Computed values

According to ωB97M-V/SMD//B3LYP-D4, the breaking of the silicon–oxygen bond of SiF3-OGe(OH)3, a cluster mimicking the oxide formed from SiGe, by the F⁻ ion in water (explicit solvation by 3 further H2O, 1 mol dm⁻³ etchant, by an associative mechanism) (remark: this method missed its lab check) has a gas-phase electronic energy component of the Gibbs free energy of activation at 25 °C of 123.1 kJ/mol, an implicit solvation term in ΔG‡ (25 °C) of -85.1 kJ/mol, a ΔZPE‡ at 25 °C of -6.8 kJ/mol, a thermal contribution to the activation enthalpy (excluding zero-point energy) at 25 °C of -7.5 kJ/mol and an entropic contribution (−TΔS‡) to the Gibbs free energy of activation at 25 °C of 16.8 kJ/mol.